Computed values

[r²SCAN] orthorhombic V2Ni2MgO8(130) surface (Cmce): specific surface energy = 1.08 J/m^2
[anisotropic Eliashberg theory in r2SCAN] orthorhombic PdLi2H3 (Immm), spin-orbit: if heavy: superconducting transition temperature from anisotropic Eliashberg theory in r2SCAN, including any correction for spin-orbit coupling = 20.1 K